1. Ni6BSn2 (space group P-62m): DFT (PBEsol) formation energy -0.22 eV atom⁻¹
2. CsAu3O2 (space group P-3m1): MACE-MPA-0 (machine-learned potential) (remark: doubtful: it relaxed to a cell whose proportions differ from the given one's by over 8%) formation energy -0.49 eV atom⁻¹
3. AuIn4 (space group Ccce): r2SCAN meta-GGA formation energy -0.16 eV atom⁻¹
4. PbZnSSe (space group P3m1): PET-MAD-S 1.6 (machine-learned potential) formation energy -0.64 eV atom⁻¹